| Crystal | Space group | Case | Method | Remark | Result |
|---|---|---|---|---|---|
| clean TiN(100) | - | C atom (in C12H29N3Ta; bonded to 3 H and C; one of 7 alike) of the adsorbed product of the step Ta(NtBu)(NEt2)3 → Ta(NtBu)(NEt2)2* + NEt2*, surface coverage 0.86 nm⁻² | r2SCAN ΔSCF on r2SCAN+rVV10 geometries | its lab check passed, but had no case like this; the product may have lower forms; the hole is probably overscreened in this small cell | C 1s core-level binding energy (CLBE, Fermi-level reference, aligned to one measured peak) 285.80 eV |
| rhombohedral LaAlO3 | R-3c | vacancy of La, net spin 4 μB at charge +1 and 3 μB at charge 0 | HISS | the spin is unsure; such values missed their lab check | effective vibrational energy ħΩ of the charge +1 state along the +1/0 configuration coordinate 28 meV; ΔE_rel at q = 0, initial geometry q = +1 1.37 eV; dimensionless Huang–Rhys coupling constant S for the defect relaxing in charge state 0 from its charge +1 geometry 37; effective vibrational energy ħΩ of the charge 0 state along the +1/0 configuration coordinate 32 meV; emission bandwidth at 0 K for electron capture by a center of charge +1 0.50 eV |
| a-In-Zn-O (cation ratio In:Zn = 5:1) | - | O atom (neighbours In at 2.10 Å (which has 5 O), In at 2.17 Å (6 O), In at 2.24 Å (6 O), In at 2.26 Å (6 O)), no defects, quench #4 | r2SCAN ΔSCF | not checked against measurements; a learned potential made the glass | O 1s BE shift vs. mean O BE of the defect-free film 0.02 eV |
| intermediate in the gas-phase ligand metathesis WH(O)₂Cl + AlH₃ → WH₂(O)₂ + AlH₂Cl | - | spin singlet, W-Cl retained and W-H formed, other reacting bonds absent | ωB97M-V//ωB97X-D3(BJ) | not checked against measurements | enthalpy relative to the separated reactants at 298 K -169.0 kJ mol⁻¹ |
| wurtzite GaN | P63mc | F on N's site next to Mn on Ga's site, charge -1, spin 5/2, about C1 symmetry, nucleus: Ga with 4 N at 1.91 to 1.96 Å, 3.19 Å from the atom with the most spin | PBEsol on HSE06 geometries | the isotropic part lacks core polarization | isotropic hf interaction constant a of ⁶⁹Ga 13.1 MHz; axial hyperfine coupling constant b of ⁶⁹Ga (with A∥ = a + 2b) 0.77 MHz |
| the reaction Al(CH3)3F* + WOF3* → Al(CH3)2F* + WO(CH3)F3* on W(110) | - | - | harmonic transition-state theory on rev-vdW-DF2 | this method missed its lab check on barriers; a pose with a barely broken bond is lower; a lower path, on which other bonds change too, may exist; further bonds break past the saddle | log10 k_fwd (s⁻¹ per site, unit coverages) at 200 °C -3.0; log10 k_fwd (s⁻¹ per site, unit coverages) at 300 °C -0.2; log10 k_fwd (s⁻¹ per site, unit coverages) at 400 °C 1.8 |
| clean α-Al₂O₃(0001) | - | C atom (in C4H10AlO; bonded to 3 H and Al, and to Al of the surface) of reacted AlMe2(OiPr) (split into C4H10AlO (on Al and O) and CH3 (on Al)), surface coverage 0.73 nm⁻² | r2SCAN ΔSCF on r2SCAN+rVV10 geometries | not checked against measurements; other products may be lower | chemical shift of the carbon 1s binding energy relative to carbon bound to 3 H and Al in dimethylaluminium isopropoxide vapour 0.18 eV |
| chd adsorbed on Ru(0001) precovered with 5.9 Cl per nm² | - | 1.02 nm² cell, chd: 1,3-cyclohexadiene | optB88-vdW//rev-vdW-DF2 | the same calculation in rev-vdW-DF2 missed its lab check on clean surfaces | energy of adsorption (negative = exothermic) -1.13 eV; coverage-induced change in adsorption energy from the clean surface (positive if weaker) 1.16 eV |
| V_N+OH defect near the interface of a Si₃N₄ layer on Si(001) | - | d_int = 0.1 Å (in Si, from interface #1) | HSE06 | one site in one model; the passivant doesn't stay bonded at the defect | net spin magnetic moment in charge state +1 1 μ_B; largest local magnetic moment by Hirshfeld analysis, on Si, charge state +1 0.49 μ_B |
| bilayer of α-In2Se3-type Ga2Te3 (fourfold side up) on α-In2Se3-type Ga2Te3 (fourfold side down) in AbBcA CaBbC stacking | - | anion positions in capital letters, lowest atomic plane first | rev-vdW-DF2 with spin-orbit coupling | not checked against measurements; rough, as the gap is nearly or fully closed; a layer's own planes slip at some shifts, so it may keep its form only by symmetry | valence band maximum at the Γ point with respect to the top-surface vacuum level -4.448 eV; share of the VBM partial charge density in layer 1 from the bottom 50 %; share of the VBM partial charge density in layer 2 from the bottom 50 %; EC(M) − E_vac,top -4.578 eV; layer 1 character of the conduction-band minimum (bottom layer = 1) 50 %; layer 2 character of the conduction-band minimum (bottom layer = 1) 50 % |
| clean Cu₂O(111) | - | C atom (in CH3Al; bonded to 3 H and Al) of reacted AlMe3 (split into CH3Al (on O), CH3 (on O) and CH3CuO (with CuO from the slab, with no bond to the surface)), surface coverage 0.81 nm⁻² | PBEsol ΔSCF on r2SCAN+rVV10 geometries | its lab check passed, but had no case like this; another termination may be more stable; the surface is metastable, as it has a lower form; includes a rearrangement of the slab; other products may be lower | C 1s core ionization energy (relative to the vacuum level of the surface with no adsorbate, calibrated using one experimental peak) 288.84 eV |
| H-covered Ge(001)-2×1 | - | reaction SiH3(g) + H* → SiH4(g) (abstraction by a radical) at a surface Sn atom next to Ge, 2.56 nm² cell | rev-vdW-DF2//r2SCAN+rVV10 | not checked against measurements | reaction energy from separated reactants to separated products -1.28 eV; reaction energy ΔE, separated reactants → adsorbed products (before desorption) -1.48 eV; desorption energy of the gas-phase product 0.20 eV |